DFT results

formula  system  theory  remark  areal density of O(film)–W(electrode) contacts [per nm²]  length of the shortest contact between oxygen in the film and tungsten in the electrode [angstrom]  average O–W contact length (O in the film, W in the electrode) [angstrom]  areal density of Zr(film)–W(electrode) contacts [per nm²]  length of the shortest contact between zirconium in the film and tungsten in the electrode [angstrom]  average Zr–W contact length (Zr in the film, W in the electrode) [angstrom]
short-circuited W(110)/Hf₀.₅Zr₀.₅O₂(001)/W(110) capacitor with a polar Pca2_1 film  8 cation planes thick, ordered alloy, bcc W strained to fit the film, abrupt single-domain model, polarization counted from cubic fluorite, with 1/2 O removed and 1/2 F added for each outermost cation at its top interface, polarized away from the top interface, at the interface that the polarization points toward  r2SCAN+rVV10  not checked against measurements  8.8  2.03  2.10  15.1  2.81  3.25